Computed values

Q: What does r²SCAN give for InCu2Pd6 in C2/m, No. 12?
A: The number of electrons in occupied 4d states per Pd atom is 9.4, the DOS-weighted average of E − E_F over occupied Pd 4d states is -2.58 eV, the number of electrons in occupied 3d states per Cu atom is 9.8, the DOS-weighted average of E − E_F over occupied Cu 3d states is -2.11 eV, the number of electrons in occupied 5s states per In atom is 1.1 and the DOS-weighted average of E − E_F over occupied In 5s states is -6.41 eV.

Q: What does r2SCAN+U+rVV10 give for InCrSnF6 in P3m1?
A: The formation energy per atom is -2.54 eV per atom.

Q: What does r²SCAN give for GeV2S4 in C2/m?
A: The net magnetic moment μ is 0.00 μB/atom.

Q: What does r2SCAN+rVV10 give for Cs2NpS2Cl2 in I4/mmm?
A: The maximum sphere-projected spin moment is 2.90 μB.

Q: What does r2SCAN+rVV10 give for SmNd2Rb3Te6 in C2/m, No. 12?
A: The energy separation ΔE to the next valence band is 0.00 eV.

Task: estimate the r²SCAN result for Be2UBa2As4 in C2/m, No. 12.
Answer: density of states at the Fermi level with spin-orbit coupling 0.27 per eV per atom

Task: estimate the r²SCAN result for RhCrZr2 in P4/mmm, No. 123.
Answer: ħω_p (intraband, unscreened) 2.95 eV, smallest principal Drude plasma energy ħω_p 1.65 eV, lowest bulk plasmon energy 11.52 eV, plasmonic quality factor −ε_1/ε_2 at 633 nm 0.21, opaque-surface solar absorptance α_sol 40 % and daylight transmission at 10 nm thickness 24 %

Q: What does r2SCAN + SOC give for RaSr2As2 in P-3m1?
A: The VB spin splitting is 0.00 meV, the VB spin-splitting coefficient α is 0.00 eV Å, the spin-splitting energy ΔE (CB) is 0.00 meV and the conduction band spin splitting parameter α_c is 0.00 eV Å.